| Crystal | Space group | Method | Calculated electronic band gap [eV] |
|---|---|---|---|
| triclinic Ni6Sb2O11 | P-1, #2 | r2SCAN+U | 2.08 |
| monoclinic Ba4B2ON4 | C2/m, #12 | HSE06 hybrid DFT | 2.08 |
| tetragonal Rb2Ba(O2)2 | I-42d, #122 | DD-r2SCANH with spin-orbit coupling | 6.03 |
| monoclinic RaSrLaI7 | C2/m, #12 | HSE06 hybrid DFT | 3.41 |
| triclinic ZrTeI | P-1, #2 | r2SCAN meta-GGA | 0.00 |
| rhombohedral ordered Na0.8Li0.2F | R-3m, #166 | DFT (PBE) | 6.31 |
| trigonal Y3Mg2N4Cl | P-3m1, #164 | HSE06 hybrid DFT | 0.08 |
| tetragonal RbLiZnS2 | I-4m2, #119 | HSEsol | 3.69 |